Computed values

We ran r2SCAN+rVV10 on Al-Ta co-doped m-HfO2 (P21/c), 12.5 cat% Al and 12.5 cat% Ta (fully relaxed Hf24Al4Ta4O64 supercell, one special quasi-random structure) and found that its effective coordination number of O is 3.2 and its mean bond length of O is 2.081 Å.
We ran r2SCAN+rVV10 on tetragonal (P42/nmc) Hf0.5Zr0.5O2 doped with 6.25 at.% C (cation basis) (fully relaxed Hf15Zr15C2O64 supercell, one special quasi-random structure) (remark: the tetragonal cell is distorted, and is tetragonal only on average) and found that its effective coordination number of O is 3.1 and its mean bond length of O is 2.053 Å.
We ran r2SCAN+rVV10 on polar orthorhombic HfO2 (space group Pca2_1) with 12.5% of the cations replaced by La and 6.25% by Mo (fully relaxed Hf26La4Mo2O64 supercell, one special quasi-random structure) and found that its effective coordination number of O is 3.1 and its mean bond length of O is 2.115 Å.
We ran r2SCAN+rVV10 on Y-doped rocksalt Zn0.67Mg0.33O with Y on 8.33% of cation sites and charge-compensating cation vacancies on 4.17% (fully relaxed Zn26Mg16Y4O48 supercell, one special quasi-random structure) and found that its effective coordination number of O is 5.6 and its mean bond length of O is 2.129 Å.
When polar orthorhombic HfO2 (space group Pca2_1) with 6.25% of the cations replaced by La and 6.25% by Nb ((001) film, +2% biaxial strain, one Hf28La2Nb2O64 SQS) is calculated with r2SCAN+rVV10, the effective coordination number of O is 3.2 and the mean bond length of O is 2.138 Å.
When wurtzite AlN with 8.33% Mg on the cation sublattice and 8.33% O on the anion sublattice (fully relaxed Al44Mg4N44O4 supercell, one special quasi-random structure) is calculated with r2SCAN+rVV10, the effective coordination number of O is 3.8 and the mean bond length of O is 1.924 Å.
We ran r2SCAN+rVV10 on Lu/Nb-codoped HfO2 in the antipolar Pbca phase, 12.5 cation% Lu and 12.5 cation% Nb (fully relaxed Hf24Lu4Nb4O64 supercell, one special quasi-random structure) and found that its effective coordination number of O is 3.4 and its mean bond length of O is 2.126 Å.
We ran r2SCAN+rVV10 on the tetragonal polymorph of HfO2 (P42/nmc) with 6.25% of its cation sites taken by La and 3.12% by W (fully relaxed Hf29La2WO64 supercell, one special quasi-random structure) (remark: the tetragonal cell is distorted, and is tetragonal only on average) and found that its effective coordination number of O is 3.2 and its mean bond length of O is 2.126 Å.
When tetragonal Hf0.5Zr0.5O2 (P42/nmc) with cation sites 6.25% occupied by Al and O sites 1.56% vacant for compensation and 3.12% vacant uncompensated (fully relaxed Hf15Zr15Al2O61 supercell, one special quasi-random structure) is calculated with r2SCAN+rVV10, the effective coordination number of O is 3.1 and the mean bond length of O is 2.105 Å.
When polar orthorhombic (Pca21) Hf0.5Zr0.5O2 with Al on 12.5% of the cation sites and compensating vacancies on 3.12% of the O sites (stress-free, one quasi-random Hf14Zr14Al4O62 cell) is calculated with r2SCAN+rVV10 (remark: the polar phase is strongly distorted; a more distorted form of the stress-free polar phase is lower), the effective coordination number of O is 3.1 and the mean bond length of O is 2.086 Å.
When polar orthorhombic ZrO2 (space group Pca2_1) with 3.12% of the cations replaced by Zn and 3.12% by W (fully relaxed Zr30ZnWO64 supercell, one special quasi-random structure) is calculated with r2SCAN+rVV10, the effective coordination number of O is 3.3 and the mean bond length of O is 2.132 Å.
When Pca2₁ Hf0.5Zr0.5O2 with 3.12% Zn on cation sites, compensated by vacancies on 1.56% of O sites ((111) film, -2% biaxial strain, one Zr16Hf15ZnO63 SQS) is calculated with r2SCAN+rVV10, the effective coordination number of O is 3.4 and the mean bond length of O is 2.121 Å.
We ran r2SCAN+rVV10 on tetragonal (P42/nmc) Hf0.5Zr0.5O2 with Ca on 6.25% of the cation sites and compensating vacancies on 3.12% of the O sites (clamped to the polar phase's (111) plane at +2% biaxial strain, in its own lowest orientation, one quasi-random Hf15Zr15Ca2O62 cell) (remark: the tetragonal cell is distorted, and is tetragonal only on average) and found that its effective coordination number of O is 3.4 and its mean bond length of O is 2.151 Å.
When polar orthorhombic ZrO2 (space group Pca2_1) with 6.25% of the cations replaced by Al and 6.25% by Ta ((001) film, -2% biaxial strain, one Zr28Al2Ta2O64 SQS) is calculated with r2SCAN+rVV10, the effective coordination number of O is 3.3 and the mean bond length of O is 2.103 Å.
When antipolar o-Hf0.5Zr0.5O2 (Pbca) with 6.25% Ga cation substitution compensated by 1.56% vacancies on the O sublattice (fully relaxed Hf15Zr15Ga2O63 supercell, one special quasi-random structure) is calculated with r2SCAN+rVV10, the effective coordination number of O is 3.4 and the mean bond length of O is 2.125 Å.
When antipolar orthorhombic HfO2 (Pbca) with 3.12 cat.% Y, 3.12 cat.% Sc and charge-compensating oxygen vacancies (1.56% of O sites) (fully relaxed Hf30YScO63 supercell, one special quasi-random structure) is calculated with r2SCAN+rVV10, the effective coordination number of O is 3.4 and the mean bond length of O is 2.132 Å.
We ran r2SCAN+rVV10 on Pca2₁ Hf0.5Zr0.5O2 with 3.12% Ca on cation sites, compensated by vacancies on 1.56% of O sites ((001) film, 0% biaxial strain, one Zr16Hf15CaO63 SQS) and found that its effective coordination number of O is 3.4 and its mean bond length of O is 2.137 Å.
We ran r2SCAN+rVV10 on polar orthorhombic (Pca21) ZrO2 with La on 12.5% of the cation sites, Ti on 6.25% of the cation sites and compensating vacancies on 3.12% of the O sites (stress-free, one quasi-random Zr26La4Ti2O62 cell) (remark: the polar phase is strongly distorted) and found that its effective coordination number of O is 3.2 and its mean bond length of O is 2.141 Å.
When Ba-doped monoclinic Hf0.5Zr0.5O2 (P21/c) with Ba on 6.25% of cation sites and charge-compensating vacancies on 3.12% of O sites (fully relaxed Hf15Zr15Ba2O62 supercell, one special quasi-random structure) is calculated with r2SCAN+rVV10, the effective coordination number of O is 3.3 and the mean bond length of O is 2.132 Å.
We ran r2SCAN+rVV10 on tetragonal P42/nmc Hf0.5Zr0.5O2 with Y substituting 12.5% of the cation sites and charge-compensating vacancies on 3.12% of the O sites (fully relaxed Hf14Zr14Y4O62 supercell, one special quasi-random structure) and found that its effective coordination number of O is 3.5 and its mean bond length of O is 2.165 Å.
We ran r2SCAN+rVV10 on antipolar orthorhombic (Pbca) Hf0.5Zr0.5O2 with Ni on 9.38% of the cation sites and compensating vacancies on 4.69% of the O sites (stress-free, one quasi-random Zr15Hf14Ni3O61 cell) (remark: an electronic state is unsure) and found that its effective coordination number of O is 3.4 and its mean bond length of O is 2.125 Å.
We ran r2SCAN+rVV10 on antipolar o-Hf0.5Zr0.5O2 (Pbca) with 3.12% Cd cation substitution compensated by 1.56% vacancies on the O sublattice (fully relaxed Zr16Hf15CdO63 supercell, one special quasi-random structure) and found that its effective coordination number of O is 3.4 and its mean bond length of O is 2.139 Å.
We ran r2SCAN+rVV10 on Pca2₁ Hf0.5Zr0.5O2 with 6.25% La on cation sites, compensated by vacancies on 1.56% of O sites ((111) film, -3% biaxial strain, one Hf15Zr15La2O63 SQS) and found that its effective coordination number of O is 3.3 and its mean bond length of O is 2.119 Å.
When ZrO2 in the monoclinic P21/c phase with cation-site fractions of 3.12% Al and 3.12% Gd and a compensating O-site vacancy fraction of 1.56% (fully relaxed Zr30AlGdO63 supercell, one special quasi-random structure) is calculated with r2SCAN+rVV10, the effective coordination number of O is 3.4 and the mean bond length of O is 2.133 Å.
When tetragonal (P42/nmc) Hf0.5Zr0.5O2 with Ti on 6.25% of the cation sites (clamped to the polar phase's (111) plane at -3% biaxial strain, in its own lowest orientation, one quasi-random Hf15Zr15Ti2O64 cell) is calculated with r2SCAN+rVV10 (remark: the tetragonal cell is distorted, and is tetragonal only on average), the effective coordination number of O is 3.2 and the mean bond length of O is 2.117 Å.
When monoclinic (P21/c) Hf0.5Zr0.5O2 with Sc on 6.25% of the cation sites and compensating vacancies on 1.56% of the O sites (clamped to the polar phase's (111) plane at -1% biaxial strain, in its own lowest orientation, one quasi-random Hf15Zr15Sc2O63 cell) is calculated with r2SCAN+rVV10 (remark: the monoclinic phase is strongly distorted), the effective coordination number of O is 3.3 and the mean bond length of O is 2.124 Å.
When monoclinic (P21/c) Hf0.5Zr0.5O2 with Ce on 12.5% of the cation sites (clamped to the polar phase's (001) plane at +2% biaxial strain, in its own lowest orientation, one quasi-random Hf14Zr14Ce4O64 cell) is calculated with r2SCAN+rVV10, the effective coordination number of O is 3.4 and the mean bond length of O is 2.151 Å.
When Gd-doped monoclinic Hf0.5Zr0.5O2 (P21/c) with Gd on 18.8% of cation sites and charge-compensating vacancies on 4.69% of O sites (fully relaxed Hf13Zr13Gd6O61 supercell, one special quasi-random structure) is calculated with r2SCAN+rVV10, the effective coordination number of O is 3.3 and the mean bond length of O is 2.148 Å.
When Pca2₁ Hf0.5Zr0.5O2 with 9.38% Ca on cation sites, compensated by vacancies on 4.69% of O sites (fully relaxed Zr15Hf14Ca3O61 supercell, one special quasi-random structure) is calculated with r2SCAN+rVV10 (remark: a more distorted form of the stress-free polar phase is lower), the effective coordination number of O is 3.3 and the mean bond length of O is 2.134 Å.
We ran r2SCAN+rVV10 on Gd,Ce-codoped polar orthorhombic (Pca2_1) HfO2 with Gd on 12.5% and Ce on 6.25% of the cation sites and compensating vacancies on 3.12% of the O sites (fully relaxed Hf26Gd4Ce2O62 supercell, one special quasi-random structure) (remark: the polar phase is strongly distorted) and found that its effective coordination number of O is 3.4 and its mean bond length of O is 2.154 Å.
We ran r2SCAN+rVV10 on La-Ta co-doped m-HfO2 (P21/c), 6.25 cat% La and 6.25 cat% Ta (film constrained in plane to the (001) net of the polar phase, biaxially strained by -2%, own lowest-energy orientation, alloy modeled by one Hf28La2Ta2O64 SQS) and found that its effective coordination number of O is 3.3 and its mean bond length of O is 2.109 Å.
We ran r2SCAN+rVV10 on tetragonal (P42/nmc) Hf0.5Zr0.5O2 doped with Ge on 3.12% of the cation sites, plus uncompensated vacancies on 3.12% of the O sites (fully relaxed Zr16Hf15GeO62 supercell, one special quasi-random structure) and found that its effective coordination number of O is 3.3 and its mean bond length of O is 2.139 Å.